crystal	space group	case	theory	result
c-Si	-	Sn–Se defect pair (Sn_Si–Se_Si)	r²SCAN	lowest energy found relative to the nearest-neighbour configuration for defects 3.85 Å apart in charge state +2 0.36 eV; lowest energy found relative to the nearest-neighbour configuration for defects 4.52 Å apart in charge state +2 0.36 eV; lowest energy found relative to the nearest-neighbour configuration for defects 5.45 Å apart in charge state +2 0.36 eV
ferroelectric orthorhombic HfO2	-	Zr–F defect pair (Zr_Hf–F_O)	r²SCAN	lowest energy found relative to the nearest-neighbour configuration for defects 3.26 Å apart in charge state +1 0.01 eV; lowest energy found relative to the nearest-neighbour configuration for defects 3.52 Å apart in charge state +1 0.00 eV; lowest energy found relative to the nearest-neighbour configuration for defects 4.02 Å apart in charge state +1 -0.01 eV; lowest energy found relative to the nearest-neighbour configuration for defects 4.34 Å apart in charge state +1 -0.01 eV; lowest energy found relative to the nearest-neighbour configuration for defects 4.46 Å apart in charge state +1 0.00 eV; lowest energy found relative to the nearest-neighbour configuration for defects 4.75 Å apart in charge state +1 -0.01 eV
bixbyite In2O3	Ia-3	Si on In's site next to a vacancy of O	r²SCAN	lowest energy found relative to the nearest-neighbour configuration for defects 4.78 Å apart in charge state +3 1.32 eV; lowest energy found relative to the nearest-neighbour configuration for defects 4.98 Å apart in charge state +3 0.27 eV
cubic Sc2O3	-	vacancy–F defect pair (Va_O–F_O)	r²SCAN	lowest energy found relative to the nearest-neighbour configuration for defects 3.64 Å apart in charge state +3 0.06 eV; lowest energy found relative to the nearest-neighbour configuration for defects 3.99 Å apart in charge state +3 0.37 eV; lowest energy found relative to the nearest-neighbour configuration for defects 4.2 Å apart in charge state +3 0.33 eV; lowest energy found relative to the nearest-neighbour configuration for defects 4.24 Å apart in charge state +3 0.43 eV; lowest energy found relative to the nearest-neighbour configuration for defects 4.34 Å apart in charge state +3 -0.04 eV; lowest energy found relative to the nearest-neighbour configuration for defects 4.48 Å apart in charge state +3 -0.11 eV
hexagonal GaN	-	O–Li defect pair (O_N–Li_Ga)	r²SCAN	lowest energy found relative to the nearest-neighbour configuration for defects 3.23 Å apart in charge state -1 0.85 eV; lowest energy found relative to the nearest-neighbour configuration for defects 3.73 Å apart in charge state -1 0.93 eV; lowest energy found relative to the nearest-neighbour configuration for defects 3.74 Å apart in charge state -1 0.93 eV; lowest energy found relative to the nearest-neighbour configuration for defects 4.54 Å apart in charge state -1 0.95 eV
zinc blende GaAs	F-43m	Si–O defect pair (Si_As–O_As)	r²SCAN	lowest energy found relative to the nearest-neighbour configuration for defects 5.67 Å apart in charge state 0 0.19 eV
MgO	Fm-3m	Li on Mg's site next to Li on Mg's site	r²SCAN	lowest energy found relative to the nearest-neighbour configuration for defects 4.21 Å apart in charge state -2 -0.09 eV
zinc-blende ZnS	F-43m	Al on Zn's site next to Al on Zn's site	r²SCAN	lowest energy found relative to the nearest-neighbour configuration for defects 5.39 Å apart in charge state +2 -0.16 eV